At the DFT-r2SCAN level, CaCo$_2$O$_4$ [P2/m, no. 10] shows a mean atomic volume of 10.6 Å^3/atom.